Computed values

With r2SCAN meta-GGA, we obtain for a Ga atom (bonded to 4 O; 2.87 Å from the defect) at an O vacancy (charge 0; the missing O was bonded to 2 Ga and 1 Zn; nearest metals Zn at 1.5 Å, Ga at 1.9 Å, Ga at 2.4 Å, Ga at 2.9 Å and Zn at 3.2 Å) in amorphous Ga-Zn oxide (Ga:Zn = 1:2) (remark: not checked against measurements; a learned potential made the glass; includes a lasting rearrangement of the glass; with the core hole its sign may differ) an initial-state Ga 1s binding-energy shift (relative to its element's mean in the defect-free film) of -0.31 eV and an initial-state Ga 1s binding-energy shift (relative to the same atom without the defect) of -0.07 eV.

With r2SCAN meta-GGA, we obtain for an O atom (bonded to 3 Ga; 3.16 Å from the defect) at an O vacancy (charge +2; the missing O was bonded to 2 Ga and 1 Zn; nearest metals Ga at 1.6 Å, Ga at 2.4 Å, Zn at 2.8 Å, Ga at 3.4 Å and Ga at 3.6 Å) in a-GaZnO (Ga:Zn = 5:1) (remark: not checked against measurements; a learned potential made the glass; without the cell's charged background, about 0.2 eV higher per unit of positive charge; with the core hole its sign may differ) an initial-state O 1s binding-energy shift (relative to its element's mean in the defect-free film) of -0.05 eV and an initial-state O 1s binding-energy shift (relative to the same atom without the defect) of 0.13 eV.

Calculations on Ru at the Ba position (Ru<sub>Ba</sub>) in rhombohedral BaTiO<sub>3</sub> with DD-RSH-CAM yield a distance from the Ru atom to its nearest neighbour, O (charge 0) of 1.97 Å, a displacement of the Ru atom from the lattice site (charge 0) of 1.01 Å, a distance from the Ru atom to its nearest neighbour, O (charge -1) of 2.02 Å, a displacement of the Ru atom from the lattice site (charge -1) of 1.65 Å, a distance from the Ru atom to its nearest neighbour, O (charge -3) of 2.06 Å and a displacement of the Ru atom from the lattice site (charge -3) of 1.81 Å.

Calculations on the reaction in which H<sub>2</sub>O<sub>2</sub> oxidises the Ge–Ge bond of the germanium model fragment Ge(GeH<sub>3</sub>)<sub>3</sub>-GeH<sub>3</sub> in an aqueous medium (3 further explicit waters, etchant at 1 mol/L, one-step oxidation) with PBE0-D3(BJ)/SMD//B3LYP-D4 (remark: this method missed its lab check; the change with temperature is unreliable; another saddle is lower in this method; ωB97M-V's barriers for Ge and SiGe are far above those from measured etch rates) yield a log10 of the Eyring rate per bond in s⁻¹ (80 °C, 1 mol/L of etchant) of -13.1.

Calculations on an ordered monolayer of the thiol C7H8S (R-SH → RS* + ½ H2, R = benzyl) on clean TiN(100) surface (4.48 molecules per nm², 2 per cell) with optB88-vdW on rev-vdW-DF2 geometries (remark: this kind of calculation missed its lab check; such changes were mostly too negative; noisy by about 0.05 eV) yield a change in work function on coating of 1.21 eV.

With r2SCAN meta-GGA, we obtain for a Zn atom (bonded to 4 O; to 5 O without the defect; 3.39 Å from the defect) at interstitial H (charge -1; as H on metal; nearest metals Ga at 1.7 Å, Zn at 1.8 Å, Ga at 2.7 Å, Ga at 3.1 Å and In at 3.2 Å) in amorphous In-Ga-Zn-O (In:Ga:Zn = 2:3:1) (remark: such values missed their lab check; a learned potential made the glass; usually not the lowest form at this charge) a quadrupole coupling C_Q of ⁶⁷Zn of 26.4 MHz and a field-gradient asymmetry η of 0.07.

With HSE06 ΔSCF on r²SCAN geometries, we obtain for an In atom (with a share of the trapped electrons; neighbours O at 2.06, 2.24, 2.24 and 2.38 Å; nearest metal In at 3.19 Å; 3.72 Å from the defect) at interstitial H (charge -1; as a hydroxyl; nearest metals In at 2.6 Å, In at 2.7 Å, In at 2.7 Å, In at 2.8 Å and In at 2.9 Å) in amorphous-phase In<sub>2</sub>O<sub>3</sub> (remark: not checked against measurements; a learned potential made the glass; it may ionize in a larger cell; metals trap two of the electrons, and in HSE06 such forms are almost never as stable as charge +1; includes a lasting rearrangement of the glass; without the cell's charged background, about 0.2 eV higher per unit of positive charge) a core-level In 3d binding-energy shift (relative to its element's mean in the defect-free film) of -0.57 eV.

With r2SCAN meta-GGA, we obtain for Cu_Si at the Σ9 (221)[1-10] STGB in fluorite-structured CoSi<sub>2</sub> (substituting for Si 3.6 Å from the boundary plane, one solute atom per 1.27 nm²) (remark: not checked against measurements) a segregation energy from a substitutional site in bulk CoSi2 (negative if bound) of -0.15 eV.